## Ni$_2$RuY$_3$ (P4/mmm)
MACE-MPA-0 (machine-learned potential) results
volume per atom: 19.7 A^3/atom

## Mg2ZnSi (Amm2)
PET-OMAD-S (machine-learned potential) results
volume per atom: 18.5 A^3/atom

## PbCa$_2$I$_6$ (P$\bar{3}$1m)
MACE-MPA-0+D3(BJ) (machine-learned potential) results
volume per atom: 41.2 A^3/atom

## Ca$_2$Cs$_2$H$_2$ClF$_3$ (Fmmm)
hybrid DFT (HSE06) results
volume per atom: 21.5 A^3/atom

## Ti2NAs (R3m)
DFT-PBEsol results
volume per atom: 12.5 A^3/atom

## ScGdSb (P4/nmm)
MACE-MPA-0 (machine-learned potential) results
volume per atom: 26.1 A^3/atom

## Sc$_4$CBi$_2$ (I4/mmm)
PET-OMat-S (machine-learned potential) results
volume per atom: 22.2 A^3/atom

## ordered Hf$_{0.75}$Zr$_{0.25}$S$_2$ (R$\bar{3}$m)
PET-OMAD-S+D3(BJ) (machine-learned potential) results
volume per atom: 20.8 A^3/atom